Simulation summary

| formula | symmetry | functional | m*_DOS (electrons) [m₀] | effective DOS N_c (T = 300 K) [cm⁻³] | energy separation between the two lowest conduction bands [eV] | hole mass [m₀] | density of states effective mass of holes [m₀] | effective density of states in the valence band at room temperature [cm⁻³] |
|---|---|---|---|---|---|---|---|---|
| C24H26N8 | P-1, no. 2 | r²SCAN+rVV10 | 11 | 9e+20 | 0.00 | 8.4 | 10 | 8.4e+20 |